Simulation summary

crystal & symmetry & case & theory & work function [eV] \\
\hline
ScS & P63/mmc & (10-10) surface, 12.3 Å film & HISS & 3.35 \\